## tetragonal Sc<sub>3</sub>Ni<sub>2</sub>Cd in P4/mmm
LAK results
electronic DOS in a window of about ±0.2 eV centered on the Fermi energy: 0.694 states/eV per atom